First-principles data

amorphous HfO2 with 6.7 OH/nm² after O-H* + Ru(cymene)(chd) → O-Ru(cymene)(chd·H)*, reaction Ru(cymene)(chd·H)* + H2 → RuH(cymene)(chd·H)* + H* (with that H on an atom that held the fragment), simulation cell cross-section 1.19 nm² by optB88-vdW//r2SCAN+rVV10 (remark: not checked against measurements; a lower path may exist; one patch of a glass that a learned potential made) -> activation barrier (from the adsorbed state) 1.64 eV, transition-state energy (relative to the separated reactants) 1.49 eV
TiN(111) with a full monolayer of O at the next-layer N lattice sites and 1/3 ML H bonded to O, reaction O-H* + Ru(PhEt)(Et-chd) → O-Ru(PhEt)(Et-chd·H)* (Ru(PhEt)(Et-chd) = (1-ethyl-1,4-cyclohexadiene)(ethylbenzene)ruthenium), simulation cell cross-section 0.93 nm² by optB88-vdW//r2SCAN+rVV10 (remark: r2SCAN+rVV10 missed its lab check on barriers; a higher saddle may lie on the way; crowded by its periodic images) -> activation barrier (from the adsorbed state) 1.60 eV
a-Al2O3 slab with 7.2 surface OH per nm², reaction C6H15OSi* + H2 → C6H16OSi + H* at a full inhibitor layer of butyl(dimethylamino)dimethylsilane (bound by SiMe2(nBu)(NMe2) + H* → SiC6H15* + C2H7N; 2.7 per nm²), simulation cell cross-section 1.11 nm² by HSE06-D3(BJ)//r2SCAN+rVV10 (remark: r2SCAN+rVV10 missed its lab check on layers' densities and losses; one patch of a glass that a learned potential made; the slab has a lower form) -> activation barrier (from the adsorbed state) 1.83 eV, transition-state energy (relative to the separated reactants) 1.75 eV, reaction energy (from the separated reactants to the adsorbed products) 1.70 eV, reaction energy (from the separated reactants to the separated products) 2.22 eV, desorption energy of the gaseous product 0.52 eV
amorphous Si3N4 with 4.3×10¹⁴ cm⁻² NH2 and 4.3×10¹⁴ cm⁻² NH, reaction N-H* + Hf(NMe2)4 → N-Hf(NMe2)3* + HNMe2 (Hf(NMe2)4 = tetrakis(dimethylamido)hafnium) at a full inhibitor layer of pinacolborane (bound by HBpin + H* → BC6H12O2* + H2; 1.7 per nm²), less one molecule per cell,, simulation cell cross-section 1.16 nm² by rev-vdW-DF2//r2SCAN+rVV10 (remark: not checked against measurements; crowded by its periodic images; its edge-sharing tetrahedra may be unusually reactive; one patch of a glass that a learned potential made; the slab has a lower form) -> activation barrier (from the adsorbed state) 0.20 eV
methylated amorphous SiO2 (a model of SiOCH), with 2.8 Si-CH3 and 1.4 OH per nm², carrying the product of O-H* + Ru(EtCp)(NC4H4) → O-Ru(EtCp)* + pyrrole, reaction Ru(EtCp)* + H2 → RuH* + EtCpH, 1.45 nm² cell by rev-vdW-DF2//r2SCAN+rVV10 (remark: not checked against measurements; from a constrained structure, not a true saddle; one patch of a glass that a learned potential made; the adsorbed and transition states count from slightly different forms of the surface; the reference surface relaxed to a lower form; the slab may have a lower form) -> activation barrier (from the adsorbed state) 1.04 eV
Cu (111), bare, reaction Mn(EtCp)2 → Mn(EtCp)* + EtCp* (Mn(EtCp)2 = bis(ethylcyclopentadienyl)manganese), simulation cell cross-section 0.88 nm² by optB88-vdW//r2SCAN+rVV10 (remark: r2SCAN+rVV10 missed its lab check on barriers; crowded by its periodic images; includes a change of spin, on which the methods differ by about 1 eV) -> activation barrier (from the adsorbed state) 1.02 eV
Ru (0001), bare, reaction C11H19O2* + H2 → Hthd + H* at a full inhibitor layer of 2,2,6,6-tetramethyl-3,5-heptanedione (enol) (bound by Hthd → C11H19O2* + ½ H2; 1.9 per nm²), simulation cell cross-section 1.57 nm² by rev-vdW-DF2//r2SCAN+rVV10 (remark: r2SCAN+rVV10 missed its lab check on layers' densities and losses; a barrierless path may exist) -> activation barrier (from the adsorbed state) 0.52 eV, transition-state energy (relative to the separated reactants) 0.04 eV, largest barrier from a minimum on the path itself 0.74 eV
Co (0001), bare, reaction CoCp2 → C10H9Co* + H* (by C-H scission; CoCp2 = bis(cyclopentadienyl)cobalt) at a full inhibitor layer of acetic acid (bound by AcOH → C2H3O2* + ½ H2; 6.8 per nm²), less one molecule per cell,, simulation cell cross-section 1.47 nm² by optB88-vdW//r2SCAN+rVV10 (remark: not checked against measurements; its electronic state is in doubt; the inhibitors move aside, over an unknown barrier) -> activation barrier (from the adsorbed state) 1.30 eV
Si(100)-2×1 fully covered by H–Si–Si–NH2 dimers with the same orientation along the row, reaction Si-H* + HfCp(NMe2)3 → Si-Hf(C5H5)(NMe2)2* + HNMe2 (HfCp(NMe2)3 = (cyclopentadienyl)tris(dimethylamido)hafnium), simulation cell cross-section 1.18 nm² by optB88-vdW//r2SCAN+rVV10 (remark: r2SCAN+rVV10 missed its lab check on barriers; a lower path may exist) -> activation barrier (from the adsorbed state) 0.91 eV, transition-state energy (relative to the separated reactants) -0.02 eV
model native oxide of Mo: a-MoO3, 4.1 OH nm⁻², reaction C4H12NOSi* + H* → C4H13NOSi at a full inhibitor layer of bis(dimethylamino)dimethylsilane (bound by SiMe2(NMe2)2 + H* → SiC4H12N* + C2H7N; 2.0 per nm²), simulation cell cross-section 1.46 nm² by HSE06-D3(BJ)//r2SCAN+rVV10 (remark: r2SCAN+rVV10 missed its lab check on layers' densities and losses; one patch of a glass that a learned potential made) -> activation barrier 1.80 eV, reaction energy (to the separated products) 2.02 eV
Si0.5Ge0.5(100)-(2×1), with one H on each dimer atom, reaction Si-H* + PH2(tBu) → Si-PH(tBu)* + H2 (PH2(tBu) = (tert-butyl)phosphine), 1.22 nm² cell by ωB97M-V//r2SCAN+rVV10 (remark: r2SCAN+rVV10 missed its lab check on barriers; one random arrangement of the alloy) -> activation barrier (from the adsorbed state) 2.28 eV, transition-state energy (relative to the separated reactants) 1.82 eV
bare TaN(100), cubic phase, distorted, reaction BuSH → SBu* + H* (by S-H scission, with the H going to the surface's N; BuSH = butanethiol), simulation cell cross-section 1.54 nm² by r2SCAN+rVV10 (remark: this method missed its lab check on barriers; a structure isn't fully relaxed; the ideal slab's distortion is peculiar to this cell) -> activation barrier (from the adsorbed state) 0.33 eV, transition-state energy (relative to the separated reactants) -1.04 eV
a-TiO2 (4.1 OH nm⁻²) holding the O-Ru(C5H5)* left by the reaction of bis(cyclopentadienyl)ruthenium with O-H*, which releases cyclopentadiene, reaction Ru(C5H5)* + H2 → RuH* + CpH, simulation cell cross-section 1.46 nm² by r2SCAN+rVV10 (remark: not checked against measurements; a higher saddle may lie on the way; includes a rearrangement of the surface; one patch of a glass that a learned potential made; the adsorbed and transition states count from slightly different forms of the surface; the reference surface relaxed to a lower form) -> activation barrier (from the adsorbed state) 1.34 eV
Pt (111), bare, reaction Ru(EtCp)(dmpd) → Ru(EtCp)* + dmpd* (Ru(EtCp)(dmpd) = (2,4-dimethylpentadienyl)(ethylcyclopentadienyl)ruthenium), simulation cell cross-section 1.07 nm² by rev-vdW-DF2//r2SCAN+rVV10 (remark: r2SCAN+rVV10 missed its lab check on barriers; a higher saddle may lie on the way; crowded by its periodic images; its electronic state is in doubt; the adsorbed molecule has a nearly broken bond; the saddle may be that of another motion) -> activation barrier (from the adsorbed state) 1.32 eV
W (110), bare, reaction C3H7O* → C3H6 + OH* at a full inhibitor layer of isopropanol (bound by iPrOH → C3H7O* + ½ H2; 4.0 per nm²), simulation cell cross-section 1.48 nm² by optB88-vdW//r2SCAN+rVV10 (remark: r2SCAN+rVV10 missed its lab check on layers' densities and losses) -> activation barrier 0.98 eV, largest barrier from a minimum on the path itself 0.92 eV, reaction energy (to the adsorbed products) 0.36 eV, reaction energy (to the separated products) 0.89 eV, desorption energy of the gaseous product 0.53 eV
H-passivated Ge(100)-2×1 with each dimer atom bonded to one H, reaction Ge-H* + PH2(tBu) → Ge-PH(tBu)* + H2 (PH2(tBu) = (tert-butyl)phosphine), simulation cell cross-section 1.28 nm² by optB88-vdW//r2SCAN+rVV10 (remark: r2SCAN+rVV10 missed its lab check on barriers) -> activation barrier (from the adsorbed state) 1.81 eV, transition-state energy (relative to the separated reactants) 1.37 eV